interstitial oxygen near the interface between amorphous HfO2 and the underlying amorphous InGaZn4O7, in a-InGaZn4O7, 0.1 Å from interface 2, bonded to 2 O when q = +2 and to 1 Ga + 1 Hf + 1 Zn when q = -2 / HSE06 hybrid DFT (remark: one site in one model; the glass itself may hold the carrier; this method missed its lab check) / transition level above valence band of amorphous InGaZn4O7 (+2/+1) 0.40 eV / transition level below conduction band of amorphous InGaZn4O7 (+2/+1) 2.07 eV / transition level above valence band of amorphous HfO2 (+2/+1) 0.42 eV / transition level below conduction band of amorphous HfO2 (+2/+1) 5.14 eV / transition level above valence band of amorphous InGaZn4O7 (+1/0) 1.72 eV / transition level below conduction band of amorphous InGaZn4O7 (+1/0) 0.75 eV
C on O's site near the interface of amorphous Al2O3 on amorphous InGaZn4O7, 0.3 Å into the amorphous Al2O3 from interface 1 / r2SCAN meta-GGA (remark: one site in one model; a metastable level in HSE06; the same calculation in HSE06 missed its lab check) / transition level above valence band of amorphous InGaZn4O7 (+1/0) 1.26 eV